According to r2SCAN meta-GGA, Rb₂WF₆ [P-3m1] (remark: the magnetic order is undecided) has a largest atomic moment of 0.92 μB, a magnetisation of 0.16 T and a lead of parallel spins over the best other order of 0.0 meV per magnetic atom. According to r2SCAN meta-GGA, Cu₄Hg₈Ga₃TaS₁₆ [I-4] has a largest atomic moment of 0.51 μB, a magnetisation of 0.00 T, a size of the spin polarisation at Fermi level of 0.00 % and a lead of parallel spins over the best other order of -11 meV per magnetic atom. According to r2SCANh, Li₂MnN₂ [Ibam] has a largest atomic moment of 1.93 μB and a magnetisation of 0.00 T. At the r2SCAN meta-GGA level, Ti₆AuGa [Pm-3] (remark: the magnetic order is undecided) shows a largest atomic moment of 0.36 μB, a magnetisation of 0.00 T, a size of the spin polarisation at Fermi level of 0.00 % and a lead of parallel spins over the best other order of -2 meV per magnetic atom. According to r2SCAN meta-GGA, Ni₅Cu₃ [R-3m] has a largest atomic moment of 0.63 μB, a magnetisation of 0.37 T, a size of the spin polarisation at Fermi level of 62 % and a lead of parallel spins over the best other order of 19 meV per magnetic atom. According to r2SCAN meta-GGA, NdMnIrSi₂ [I-4m2] (remark: 4f moments left out) has a largest atomic moment of 3.30 μB, a magnetisation of 0.00 T, a size of the spin polarisation at Fermi level of 0.00 % and a lead of parallel spins over the best other order of -97 meV per magnetic atom. At the r2SCAN+rVV10 level, WAl₁₅Bi₈As₈ [C2] (remark: the magnetic order is undecided) shows a largest atomic moment of 1.67 μB, a magnetisation of 0.04 T and a lead of parallel spins over the best other order of 0.0 meV per magnetic atom. At the r2SCAN+U level, Ni₂CrO₂(BO₃) ludwigite shows a largest atomic moment of 2.44 μB, a magnetisation of 0.00 T and a lead of parallel spins over the best other order of -22 meV per magnetic atom. According to r2SCAN meta-GGA, cementite-type Co₃C has a largest atomic moment of 1.38 μB, a magnetisation of 1.27 T, a size of the spin polarisation at Fermi level of 60 % and a lead of parallel spins over the best other order of 43 meV per magnetic atom. According to r2SCAN+rVV10, monoclinic VTe2 [C2/m] (remark: the magnetic order is undecided) has a largest atomic moment of 1.78 μB, a magnetisation of 0.22 T, a size of the spin polarisation at Fermi level of 50 % and a lead of parallel spins over the best other order of 3 meV per magnetic atom. At the r2SCAN meta-GGA level, Mo₁₃Cr₃ [Amm2] shows a largest atomic moment of 2.12 μB, a magnetisation of 0.01 T, a size of the spin polarisation at Fermi level of 5 % and a lead of parallel spins over the best other order of -106 meV per magnetic atom. According to r2SCAN0, Rb16Hg7PdF32 [P4/mmm] (remark: the magnetic order is undecided) has a largest atomic moment of 1.48 μB and a magnetisation of 0.02 T. At the r2SCAN meta-GGA level, CoGe [Pm-3m] shows a largest atomic moment of 1.00 μB, a magnetisation of 0.44 T, a size of the spin polarisation at Fermi level of 31 % and a lead of parallel spins over the best other order of 79 meV per magnetic atom. At the r2SCAN meta-GGA level, CoPt₄ [I4/mmm] (remark: the magnetic order is undecided) shows a largest atomic moment of 2.27 μB, a magnetisation of 0.54 T, a size of the spin polarisation at Fermi level of 39 % and a lead of parallel spins over the best other order of 6 meV per magnetic atom. At the r2SCAN meta-GGA level, CuZnPdO₄ [Imma] shows a largest atomic moment of 0.55 μB, a magnetisation of 0.00 T and a lead of parallel spins over the best other order of -3 meV per magnetic atom. At the r2SCAN+rVV10 level, MnI₂ [P-3m1] shows a largest atomic moment of 4.54 μB, a magnetisation of 0.00 T and a lead of parallel spins over the best other order of -4 meV per magnetic atom. Measurements on it find an ordered moment of 4.6 μB (trigonal, for Mn, 1.3 K).